We ran r2SCAN meta-GGA on the (100) surface of Au4InSnSb2 [I4/mmm] (8.5 Å film) (remark: doubtful) and found that its density of states within about 0.2 eV of the Fermi energy is 0.391 states/eV per atom.
When RuIr2Co2 [R-3m, rhombohedral] is calculated with DFT (PBEsol), the density of states within about 0.2 eV of the Fermi energy is 1.250 states/eV per atom, the spin polarization near the Fermi level is -10.32 %, the Hill shear modulus is 183.8 GPa, the Young's modulus (Voigt–Reuss–Hill average) is 458.0 GPa, the second-order elastic constant C11 is 601.6 GPa and the second-order elastic constant C12 is 189.8 GPa.
When a (001)-oriented surface of NbVSi [Pnma, orthorhombic] (film 15.7 angstroms in thickness) is calculated with HSE06 hybrid DFT, the density of states within about 0.2 eV of the Fermi energy is 0.395 states/eV per atom.
We ran r2SCAN+rVV10 on a (10-10)-oriented surface of ZrNi3Ge2 [P63/mmc, hexagonal] (film 3.4 angstroms in thickness) and found that its density of states within about 0.2 eV of the Fermi energy is 0.791 states/eV per atom.
We ran DFT (PBEsol) on a (001)-oriented surface of RhSb [Pnma, orthorhombic] (film 9.5 angstroms in thickness) and found that its density of states within about 0.2 eV of the Fermi energy is 0.429 states/eV per atom.
We ran HSE06 hybrid DFT on a (110)-oriented surface of SrCu3Ge2 [C2/m, monoclinic] (film 7.8 angstroms in thickness) and found that its density of states within about 0.2 eV of the Fermi energy is 0.306 states/eV per atom.
We ran DFT-LDA on a (10-10)-oriented surface of GaAl2C [P63/mmc, hexagonal] (film 10.6 angstroms in thickness) and found that its density of states within about 0.2 eV of the Fermi energy is 0.180 states/eV per atom.
When a (10-10)-oriented slab of VNi3 (around 8 angstroms thick, outermost nickel swapped out for copper) is calculated with DFT (PBEsol), the density of states within about 0.2 eV of the Fermi energy is 0.754 states/eV per atom.